Relaxed structures from a DFT study of B on Mg's site next to Sc on Mg's site in MgO (Fm-3m)

They can include metastable forms, forms that only their symmetry keeps from distorting, and reference structures, such as a clean host or a free molecule. Many lattices were held, and may come from another functional. Learned potentials proposed many of the starting structures, and made any amorphous part.

A supercell with the defect (1 B, 37 Mg, 39 O and 1 Sc atoms, charge +2), relaxed in r2SCAN:
78
Lattice="-6.3057 4.2038 -6.3057 4.2038 6.3057 -6.3057 6.3057 -4.2038 -6.3057" pbc="T T T"
Mg 6.287 4.193 -14.763
Mg 2.107 4.218 -14.71
O 4.19 4.209 -14.73
O 2.08 6.33 -14.716
Mg 4.256 4.212 -12.657
O 6.311 4.204 -12.744
Mg 0.016 -0.008 -12.588
O 0.019 2.104 -12.617
Mg 2.134 2.132 -12.588
O 4.205 2.123 -12.596
Mg 6.274 2.103 -12.565
O 8.408 2.096 -12.612
Mg 0.021 4.225 -12.621
O 2.141 4.217 -12.579
O -0.011 6.333 -12.647
Mg 2.091 6.313 -12.639
O 4.205 6.302 -12.597
Mg 0 8.399 -12.511
O 0.022 0 -10.515
Mg 2.114 0.009 -10.501
O 4.197 -0.028 -10.513
Mg 6.306 -0.021 -10.517
O 8.42 0.007 -10.511
O 6.308 1.976 -10.517
O -1.969 2.101 -10.514
Mg 0.055 2.089 -10.494
O 2.157 2.147 -10.509
Mg 4.279 2.065 -10.506
Mg 8.356 2.109 -10.48
Mg -2.063 4.172 -10.469
O -0.002 4.213 -10.519
Mg 2.011 4.211 -10.509
O -2.138 6.261 -10.509
Mg -0.019 6.296 -10.505
O 2.101 6.29 -10.515
Mg -2.113 8.424 -10.499
O -0.003 8.389 -10.5
O 4.521 4.286 -10.433
B 5.776 4.731 -9.979
O 6.228 4.283 -8.725
Mg -2.06 2.103 -8.459
Mg 6.298 2.063 -8.481
O 4.22 -2.11 -8.412
Mg 6.316 -2.094 -8.406
Mg -0.002 0.004 -8.43
O 2.11 0.009 -8.425
Mg 4.203 0.008 -8.433
O 6.306 -0.02 -8.386
O 0.024 2.103 -8.406
Mg 2.108 2.089 -8.408
O 4.209 2.119 -8.405
O -2.128 4.195 -8.407
Mg -0.004 4.207 -8.393
O 2.108 4.203 -8.42
O -4.199 6.306 -8.423
Mg -2.087 6.314 -8.406
O -0.004 6.289 -8.417
Mg 2.081 6.296 -8.417
O 4.21 6.297 -8.409
Mg 4.106 4.182 -8.302
Mg -4.186 4.305 -8.3
Mg 2.062 -0.026 -6.358
O 4.177 -0.006 -6.281
O -2.139 2.097 -6.341
Mg 0 2.103 -6.331
O 2.106 2.065 -6.27
Mg 4.2 2.089 -6.295
O -4.199 4.185 -6.301
Mg -2.088 4.194 -6.3
O 0 4.181 -6.32
Mg 2.075 4.2 -6.285
O 4.22 4.2 -6.301
Sc 4.142 -2.111 -6.242
Mg -0.102 0.097 -4.226
Mg -2.115 2.112 -4.211
O 0.021 2.092 -4.209
Mg 2.109 2.203 -4.202
O 2.029 -0.323 -4.131

A supercell with the defect (1 B, 37 Mg, 39 O and 1 Sc atoms, charge +2), relaxed in HSE06:
78
Lattice="-6.3057 4.2038 -6.3057 4.2038 6.3057 -6.3057 6.3057 -4.2038 -6.3057" pbc="T T T"
Mg 6.286 4.192 -14.763
Mg 2.107 4.218 -14.709
O 4.19 4.209 -14.73
O 2.08 6.331 -14.716
Mg 4.259 4.213 -12.657
O 6.316 4.204 -12.746
Mg 0.016 -0.008 -12.587
O 0.015 2.105 -12.618
Mg 2.134 2.133 -12.588
O 4.205 2.123 -12.595
Mg 6.273 2.103 -12.564
O 8.408 2.101 -12.612
Mg 0.022 4.226 -12.622
O 2.142 4.218 -12.578
O -0.012 6.334 -12.647
Mg 2.091 6.314 -12.64
O 4.205 6.302 -12.597
Mg 0 8.398 -12.509
O 0.023 -0.001 -10.515
Mg 2.113 0.009 -10.501
O 4.196 -0.029 -10.513
Mg 6.306 -0.022 -10.517
O 8.421 0.008 -10.511
O 6.308 1.972 -10.517
O -1.967 2.1 -10.519
Mg 0.055 2.089 -10.493
O 2.157 2.149 -10.51
Mg 4.28 2.064 -10.506
Mg 8.355 2.11 -10.48
Mg -2.062 4.171 -10.468
O -0.002 4.214 -10.519
Mg 2.009 4.211 -10.509
O -2.139 6.26 -10.509
Mg -0.02 6.296 -10.504
O 2.101 6.29 -10.515
Mg -2.113 8.424 -10.499
O -0.003 8.388 -10.499
O 4.525 4.288 -10.431
B 5.771 4.737 -9.975
O 6.226 4.285 -8.73
Mg -2.06 2.104 -8.462
Mg 6.298 2.062 -8.482
O 4.221 -2.11 -8.408
Mg 6.317 -2.094 -8.406
Mg -0.002 0.004 -8.43
O 2.11 0.01 -8.425
Mg 4.203 0.008 -8.433
O 6.306 -0.02 -8.386
O 0.024 2.103 -8.406
Mg 2.108 2.089 -8.408
O 4.209 2.118 -8.405
O -2.128 4.194 -8.407
Mg -0.004 4.207 -8.392
O 2.109 4.203 -8.42
O -4.199 6.306 -8.423
Mg -2.086 6.314 -8.406
O -0.004 6.288 -8.418
Mg 2.081 6.296 -8.417
O 4.21 6.297 -8.409
Mg 4.105 4.182 -8.301
Mg -4.186 4.306 -8.299
Mg 2.062 -0.027 -6.36
O 4.176 -0.011 -6.28
O -2.14 2.096 -6.342
Mg -0.001 2.103 -6.331
O 2.106 2.064 -6.269
Mg 4.2 2.088 -6.294
O -4.199 4.185 -6.301
Mg -2.087 4.193 -6.3
O 0 4.18 -6.321
Mg 2.074 4.201 -6.285
O 4.221 4.199 -6.301
Sc 4.144 -2.111 -6.244
Mg -0.103 0.099 -4.226
Mg -2.115 2.112 -4.21
O 0.021 2.092 -4.209
Mg 2.109 2.204 -4.202
O 2.027 -0.326 -4.129

A supercell with the defect (1 B, 37 Mg, 39 O and 1 Sc atoms, charge +2), relaxed in PBEsol:
78
Lattice="-6.3057 4.2038 -6.3057 4.2038 6.3057 -6.3057 6.3057 -4.2038 -6.3057" pbc="T T T"
Mg 6.288 4.194 -14.76
Mg 2.106 4.219 -14.709
O 4.19 4.209 -14.728
O 2.081 6.331 -14.715
Mg 4.255 4.212 -12.654
O 6.317 4.204 -12.735
Mg 0.013 -0.006 -12.588
O 0.014 2.104 -12.617
Mg 2.132 2.13 -12.59
O 4.204 2.123 -12.596
Mg 6.276 2.106 -12.564
O 8.409 2.101 -12.613
Mg 0.019 4.224 -12.621
O 2.141 4.216 -12.579
O -0.012 6.333 -12.648
Mg 2.091 6.313 -12.638
O 4.204 6.302 -12.596
Mg 0 8.4 -12.517
O 0.02 0.001 -10.515
Mg 2.113 0.009 -10.501
O 4.197 -0.028 -10.512
Mg 6.307 -0.019 -10.516
O 8.42 0.009 -10.511
O 6.308 1.984 -10.516
O -1.977 2.102 -10.519
Mg 0.054 2.09 -10.495
O 2.157 2.147 -10.509
Mg 4.277 2.067 -10.506
Mg 8.357 2.112 -10.481
Mg -2.066 4.172 -10.471
O -0.003 4.213 -10.519
Mg 2.016 4.211 -10.508
O -2.139 6.261 -10.509
Mg -0.019 6.296 -10.505
O 2.1 6.29 -10.514
Mg -2.113 8.423 -10.499
O -0.004 8.389 -10.5
O 4.522 4.279 -10.439
B 5.786 4.721 -9.989
O 6.235 4.277 -8.726
Mg -2.063 2.104 -8.458
Mg 6.298 2.066 -8.479
O 4.22 -2.11 -8.407
Mg 6.314 -2.094 -8.405
Mg -0.002 0.004 -8.428
O 2.109 0.008 -8.423
Mg 4.203 0.007 -8.43
O 6.306 -0.019 -8.386
O 0.023 2.103 -8.406
Mg 2.107 2.089 -8.406
O 4.208 2.119 -8.404
O -2.129 4.195 -8.407
Mg -0.005 4.207 -8.394
O 2.108 4.203 -8.42
O -4.201 6.307 -8.423
Mg -2.087 6.315 -8.405
O -0.003 6.29 -8.415
Mg 2.08 6.298 -8.415
O 4.212 6.294 -8.412
Mg 4.109 4.183 -8.305
Mg -4.187 4.302 -8.303
Mg 2.064 -0.027 -6.354
O 4.177 -0.01 -6.281
O -2.139 2.097 -6.342
Mg -0.002 2.103 -6.33
O 2.105 2.064 -6.269
Mg 4.2 2.089 -6.295
O -4.2 4.186 -6.301
Mg -2.087 4.196 -6.299
O 0 4.183 -6.32
Mg 2.076 4.2 -6.285
O 4.22 4.201 -6.301
Sc 4.141 -2.11 -6.241
Mg -0.099 0.094 -4.224
Mg -2.115 2.111 -4.211
O 0.02 2.093 -4.209
Mg 2.108 2.199 -4.201
O 2.035 -0.324 -4.138

A supercell with the defect (1 B, 37 Mg, 39 O and 1 Sc atoms, charge +2), relaxed in RPBE:
78
Lattice="-6.3057 4.2038 -6.3057 4.2038 6.3057 -6.3057 6.3057 -4.2038 -6.3057" pbc="T T T"
Mg 6.288 4.194 -14.76
Mg 2.106 4.219 -14.709
O 4.19 4.208 -14.728
O 2.081 6.331 -14.713
Mg 4.253 4.211 -12.652
O 6.31 4.203 -12.729
Mg 0.013 -0.007 -12.589
O 0.019 2.104 -12.617
Mg 2.132 2.129 -12.591
O 4.203 2.122 -12.596
Mg 6.276 2.104 -12.565
O 8.411 2.095 -12.614
Mg 0.021 4.225 -12.62
O 2.142 4.216 -12.578
O -0.011 6.334 -12.65
Mg 2.091 6.313 -12.638
O 4.203 6.302 -12.595
Mg -0.001 8.401 -12.523
O 0.018 0.001 -10.515
Mg 2.112 0.009 -10.501
O 4.198 -0.027 -10.513
Mg 6.307 -0.017 -10.516
O 8.419 0.009 -10.511
O 6.31 1.993 -10.517
O -1.983 2.101 -10.512
Mg 0.055 2.091 -10.494
O 2.16 2.146 -10.509
Mg 4.277 2.068 -10.506
Mg 8.359 2.111 -10.481
Mg -2.067 4.173 -10.47
O -0.003 4.212 -10.52
Mg 2.021 4.21 -10.508
O -2.139 6.261 -10.509
Mg -0.019 6.297 -10.507
O 2.099 6.289 -10.515
Mg -2.113 8.422 -10.5
O -0.004 8.389 -10.501
O 4.518 4.277 -10.441
B 5.785 4.721 -9.988
O 6.237 4.275 -8.722
Mg -2.064 2.104 -8.455
Mg 6.299 2.068 -8.478
O 4.22 -2.11 -8.412
Mg 6.314 -2.093 -8.406
Mg -0.003 0.003 -8.427
O 2.109 0.007 -8.422
Mg 4.204 0.008 -8.43
O 6.306 -0.018 -8.387
O 0.023 2.103 -8.406
Mg 2.108 2.088 -8.405
O 4.209 2.12 -8.405
O -2.129 4.196 -8.407
Mg -0.005 4.207 -8.395
O 2.108 4.202 -8.421
O -4.201 6.306 -8.424
Mg -2.087 6.315 -8.405
O -0.003 6.29 -8.414
Mg 2.08 6.297 -8.416
O 4.212 6.294 -8.412
Mg 4.109 4.183 -8.306
Mg -4.187 4.302 -8.304
Mg 2.063 -0.026 -6.353
O 4.178 -0.005 -6.281
O -2.139 2.098 -6.343
Mg -0.003 2.103 -6.329
O 2.105 2.063 -6.269
Mg 4.201 2.091 -6.295
O -4.2 4.185 -6.301
Mg -2.087 4.198 -6.299
O 0 4.183 -6.32
Mg 2.076 4.198 -6.286
O 4.22 4.2 -6.302
Sc 4.14 -2.111 -6.24
Mg -0.099 0.094 -4.224
Mg -2.115 2.111 -4.213
O 0.02 2.093 -4.209
Mg 2.107 2.193 -4.201
O 2.037 -0.321 -4.14
